First-principles data

formula; space group; case; functional; remark; ²⁹Si a_iso [MHz]; b(²⁹Si) (A∥ = a + 2b) [MHz]
4H-SiC; P63mc; B on C's site next to P on Si's site, 4H polytype, charge +1, spin 1/2, on the quasi-cubic site of C and the quasi-cubic site of Si, about C1 symmetry, nucleus: Si with 3 C at 1.87 to 1.90 Å and 1 B at 2.02 Å, 2.02 Å from the atom with the most spin; PBEsol on HSE06 geometries; the isotropic part lacks core polarization; -8.53; -10.1